Simulation summary

Crystal; Space group; Method; Remark; Magnetic moment [μ_B/atom]
Bi5NiPd10Te7; Cm; DFT-r2SCAN; -; 0.00
V3O7; P21/c, monoclinic; r²SCAN+D4; the magnetic order is undecided; 0.10
LaSbSiO6; P312, trigonal; DFT-r2SCAN; -; 0.00
CuMoO3; P-1, triclinic; r²SCAN+U; -; 0.20
EuIr4B4; P42/n, tetragonal; DFT-r2SCAN; the magnetic order is undecided; 0.00
NbPt2; Immm; r²SCAN+rVV10; -; 0.00
Sc2TaN3; Pnma, orthorhombic; DFT-r2SCAN; -; 0.00
RaSrWO5; Pnma; DFT-r2SCAN; -; 0.00
SrB2S4; Cccm, orthorhombic; DFT-r2SCAN; -; 0.00
Tl2Sc4O7; C2/m, monoclinic; r²SCAN+rVV10; -; 0.00
Sc35Al12N25; C2/m, monoclinic; DFT-r2SCAN; -; 0.00
SnF3; Fm-3m, cubic; DFT-r2SCAN; -; 0.00
Ti2TcFe; Fm-3m, cubic; DFT-r2SCAN; -; 0.12
Cs2WO4; Pnma; r²SCAN+rVV10; -; 0.00
VFePt2; Pmmn, orthorhombic; DFT-r2SCAN; -; 0.40
Co2AuSe4; Fd-3m, cubic; r²SCAN+rVV10; -; 0.00